DFT results

a search for hops corrected in HSE06 (with a learned potential, which alone relaxed some or all structures) run on SrCa3Mn8O16 in Pmn2_1 finished: Em(V_Ca) along the lowest-barrier path (HSE06) = 0.97 eV